DFT results

compound, symmetry, method, remark, top optical phonon [cm⁻¹]
As4 Ga4 S1 Zn1, R3m, r2SCAN, without LO-TO splitting, 344
N3 Sc2 Y1, P-3m1, r2SCAN, without LO-TO splitting, 635